crystal, space group, theory, calculated band gap Eg [eV]
triclinic C4H10O, P1, HSE06 hybrid DFT, 7.68